Calculated properties

- monoclinic Cu2ZrTeSeS (C2/m), conduction-band electrons: HSE06 + spin-orbit coupling thermopower S with 1e+18 carriers/cm³ at 300 K -487 μV K⁻¹, thermopower S with 1e+19 carriers/cm³ at 300 K -291 μV K⁻¹, thermopower S with 1e+20 carriers/cm³ at 300 K -119 μV K⁻¹, thermopower S with 1e+21 carriers/cm³ at 300 K -15 μV K⁻¹
- SnICl (Pnma): r²SCAN+rVV10 F_vib(50 K) 17 meV atom⁻¹, F_vib(100 K) 8 meV atom⁻¹, F_vib(200 K) -24 meV atom⁻¹, F_vib(298 K) -68 meV atom⁻¹, F_vib(600 K) -247 meV atom⁻¹, F_vib(1000 K) -544 meV atom⁻¹
- tetragonal DyAgSe2 (I41md): r²SCAN (remark: 4f levels left out) spontaneous polarization 10.5 μC/cm2, switching energy barrier ΔE (upper limit) 2.8 meV atom⁻¹, upper bound on the polar well depth 2.8 meV atom⁻¹, upper bound on the theoretical polarization switching field 2.7 MV/cm, E_nonpolar − E_polar 2.8 meV atom⁻¹
- orthorhombic Ag5BS4 (Pmmn), at T = 300 K: r²SCAN κ_L 0.68 W m-1 K-1, κ_lat without phonon-isotope scattering 0.69 W m-1 K-1, polycrystalline lattice thermal conductivity (100 nm grain size) 0.64 W m-1 K-1, lattice thermal diffusivity 0.34 mm²/s, volumetric specific heat at constant volume 2.01 MJ/(m³ K), specific-heat-weighted anharmonic phonon linewidth in percent of frequency 7.6
- tetragonal Ba6Fe8S15 (I4/m): r²SCAN per-axis rms displacement of Ba atoms from equilibrium at 0 K 0.043 angstrom, per-axis rms displacement of Fe atoms from equilibrium at 0 K 0.047 angstrom, per-axis rms displacement of S atoms from equilibrium at 0 K 0.056 angstrom
- Ru3Al2Si3 (P-1), holes: r²SCAN + spin-orbit coupling (remark: The undoped crystal's own electrons and holes change the coefficient by 10 μV/K or more up to 10¹⁸ per cm³ at 300 K, up to 10¹⁹ at 600 K and up to 10²⁰ at 900 K, and the second set's often at heavier doping and lower temperature too. Those values hang on the gap, and on giving electrons and holes the same relaxation time. HSE06 gives these bands a gap of 0.60 eV) maximum power factor divided by relaxation time at 300 K 5.2 ×10¹⁰ W/(m K² s), maximum power factor divided by relaxation time at 600 K 17 ×10¹⁰ W/(m K² s), maximum power factor divided by relaxation time at 900 K 28 ×10¹⁰ W/(m K² s)
- CuAl2-type Ta2Ni, Ta 4f core level, reference: tantalum, in space group 229: r²SCAN core-electron binding energy (CEBE) measured from the Fermi level 22.25 eV, core-level binding energy shift 0.65 eV, initial-state BE shift 0.63 eV, core-hole screening contribution to the binding energy shift 0.02 eV
- orthorhombic K2AgNbS4 (Fddd): r²SCAN+rVV10 computed electronic band gap 2.40 eV
- Ce3CuSiS7 (P63), at 300 K: r²SCAN a-axis phonon thermal conductivity κ_ph 2.1 W m-1 K-1, lattice thermal conductivity κ_l in the b direction 2.1 W m-1 K-1, κ_L along c 2.9 W m-1 K-1
- orthorhombic Ce4NS3Cl3 (Cmc21): r²SCAN heat of formation -2.47 eV/atom
- orthorhombic CaPt3O6 (Cmmm), conduction-band electrons: r²SCAN + spin-orbit coupling (remark: The undoped crystal's own electrons and holes change the coefficient by 10 μV/K or more up to 10¹⁹ per cm³ at 300 K, up to 10²⁰ at 600 K and up to 10²¹ at 900 K, and the second set's often at heavier doping and lower temperature too. Those values, of which some even have their sign reversed, hang on the gap, and on giving electrons and holes the same relaxation time. r2SCAN usually makes a gap too narrow. HSE06 gives these bands a gap of 1.02 eV) maximum power factor divided by relaxation time at 300 K 7.2 ×10¹⁰ W/(m K² s), maximum power factor divided by relaxation time at 600 K 25 ×10¹⁰ W/(m K² s), maximum power factor divided by relaxation time at 900 K 35 ×10¹⁰ W/(m K² s)
- PbO2 (C2/m), at 600 K: r²SCAN phonon frequency below which 50% of the heat is carried for a grain size of 100 nm 64 cm-1, phonon frequency below which 90% of the heat is carried for a grain size of 100 nm 204 cm-1